Simulation summary

DFT-HSE06 predicts that monoclinic MgSn<sub>5</sub>Te<sub>6</sub> (C2/m) has an effective mass of electrons of 0.20 m_e.
DFT-r2SCAN predicts that triclinic GaLa<sub>3</sub>O<sub>12</sub>Sc<sub>4</sub> (P-1) has an effective mass of electrons of 1.20 m_e.
rSCAN predicts that tetragonal F<sub>4</sub>KMgTl (I4mm) has an effective mass of electrons of 0.60 m_e.
WC predicts that trigonal CaF<sub>6</sub>LiY (P3) has an effective mass of electrons of 0.71 m_e.
r²SCAN+D4 predicts that monoclinic Al<sub>2</sub>Bi<sub>2</sub>Ga<sub>3</sub>Sb<sub>3</sub> (C2) has an effective mass of electrons of 0.02 m_e.
DFT-r2SCAN predicts that monoclinic Lu<sub>4</sub>S<sub>4</sub>SeTe (C2/m) has an effective mass of electrons of 0.37 m_e.
vdW-DF-cx predicts that monoclinic Br<sub>5</sub>CrLi<sub>2</sub>O (Cm) (remark: doubtful) has an effective mass of electrons of 3.08 m_e.
DFT-PBEsol gives orthorhombic GeHfO<sub>8</sub>Sn<sub>2</sub> (Cmm2) an effective mass of electrons of 0.27 m_e.